Bi6Te6Se2S, sheet by PBEsol (remark: doubtful: the cell and its end members may not have kept one structure) => energy of mixing from Bi2Te2Se and Bi2Te2S as such sheets 2.300 meV/atom
Bi6Te6SeS2, 2D sheet by PBE (remark: doubtful: the cell and its end members may not have kept one structure) => energy of mixing from Bi2Te2Se and Bi2Te2S as such sheets 2.262 meV/atom